At the EAM (force field) level, a (11-20) slab of rhombohedral CoCu intermetallic (R-3m, #166) (4.9-Å-thick slab) shows a surface energy per unit area of 1.99 J m⁻². According to PBEsol, ε-FeSi-type nickel monosilicide(001) (9.0-Å-thick slab) (remark: doubtful: it includes the strain energy of another functional's geometry) has a surface energy per unit area of 1.34 J m⁻². According to PBEsol, rock-salt magnesium selenide(001) (Fm-3m, #225) (13.6-Å-thick slab) has a surface energy per unit area of 0.41 J m⁻². At the PBE level, a (110) slab of orthorhombic MnCo3 intermetallic (Pmmm, #47) (6.1-Å-thick slab) shows a surface energy per unit area of 2.10 J m⁻². According to SCAN, rhombohedral KO3Br(11-20) (R3m, #160) (6.0-Å-thick slab) (remark: doubtful: it includes the strain energy of another functional's geometry) has a surface energy per unit area of 0.20 J m⁻². At the MEAM (force field) level, fcc iridium(001) (Fm-3m, #225) (17.3-Å-thick slab) shows a surface energy per unit area of 2.91 J m⁻². At the PBEsol level, a (110) slab of metacinnabar (mercuric sulfide) (22.9-Å-thick slab) shows a surface energy per unit area of 0.24 J m⁻². According to PBEsol, orthorhombic GeSiO4(100) (Pmn21, #31) (7.0-Å-thick slab) has a surface energy per unit area of 2.53 J m⁻². At the PBEsol level, a (0001) slab of trigonal Ni2Ga3 intermetallic (P-3m1, #164) (14.8-Å-thick slab) (remark: doubtful: it includes the strain energy of another functional's geometry) shows a surface energy per unit area of 1.64 J m⁻². According to SevenNet-l3i5 (machine-learned potential), a (100) slab of monoclinic Ir3Ni2 intermetallic (C2/m, #12) (11.3-Å-thick slab) has a surface energy per unit area of 2.55 J m⁻². According to PBEsol, the (001) surface of rock-salt LaS (Fm-3m) (11.6 Å film) has a surface energy per unit area of 0.68 J m⁻². According to LDA, a (110) slab of monoclinic TiMo intermetallic (C2/m, #12) (3.9-Å-thick slab) has a surface energy per unit area of 2.57 J m⁻². According to PBE, orthorhombic Ga3AsSb2(100) (Imm2, #44) (8.6-Å-thick slab) has a surface energy per unit area of 0.46 J m⁻². According to PET-MAD-S 1.6 (machine-learned potential), trigonal cadmium mercury selenide CdHg2Se3(11-20) (P3m1, #156) (6.5-Å-thick slab) has a surface energy per unit area of 0.30 J m⁻². At the AM05 level, trigonal Ga3As2Sb(11-20) (P3m1, #156) (4.2-Å-thick slab) (remark: doubtful: it includes the strain energy of another functional's geometry) shows a surface energy per unit area of 0.43 J m⁻². According to PBEsol, monoclinic Ga4AsSb3(010) (Cm, #8) (10.6-Å-thick slab) has a surface energy per unit area of 0.56 J m⁻². According to PET-OMat-S (machine-learned potential), monoclinic sodium nickelate(100) (10.0-Å-thick slab) has a surface energy per unit area of 1.06 J m⁻². According to MEAM (force field), hcp aluminium(10-10) (P63/mmc, #194) (9.8-Å-thick slab) has a surface energy per unit area of 0.61 J m⁻². Measurements on Al (Fm-3m) find a mean surface energy of 1.14 J/m² (in ultra high vacuum or helium). According to PBEsol, the (11-20) surface of TaInS2 (P-6m2) (8.2 Å film) has a surface energy per unit area of 1.33 J m⁻². At the PET-OMat-S (machine-learned potential) level, C40 tungsten silicide(0001) (11.1-Å-thick slab) shows a surface energy per unit area of 1.62 J m⁻². According to LDA, orthorhombic tungsten molybdenum nitride WMoN2(110) (Pmm2, #25) (5.0-Å-thick slab) (remark: doubtful: it includes the strain energy of another functional's geometry) has a surface energy per unit area of 2.49 J m⁻². According to PET-OMat-S (machine-learned potential), chalcostibite copper antimony disulphide(100) (6.0-Å-thick slab) has a surface energy per unit area of 0.36 J m⁻². At the PBE level, monoclinic yttrium orthoniobate(001) (P2/c, #13) (5.3-Å-thick slab) (remark: doubtful: it includes the strain energy of another functional's geometry) shows a surface energy per unit area of 0.74 J m⁻². According to PBE+D3(BJ), a (001) slab of tetragonal Li2AgSn2 intermetallic (I41/amd, #141) (9.9-Å-thick slab) (remark: doubtful: it includes the strain energy of another functional's geometry) has a surface energy per unit area of 1.29 J m⁻².